First-principles data

| formula | space group | functional | result |
|---|---|---|---|
| Li4SrCa3Al4N8 | P1 | r²SCAN | theoretical density 3.22 g cm⁻³; energy relative to competing phases 20 meV/atom; energy of cohesion 4.53 eV atom⁻¹ |
| CsRb3V4F12 | P6_3/mmc | r2SCAN+U | theoretical density 4.45 g cm⁻³; energy relative to competing phases 13 meV/atom |
| ZnAl2SnSb4 | I-4 | r2SCAN+rVV10 | theoretical density 5.00 g cm⁻³; energy relative to competing phases 4 meV/atom; energy of cohesion 3.13 eV atom⁻¹ |
| Sr3Ca4Zn8Os(CO3)16 | R-3 | r²SCAN | theoretical density 4.01 g cm⁻³; energy relative to competing phases 53 meV/atom; energy of cohesion 5.52 eV atom⁻¹ |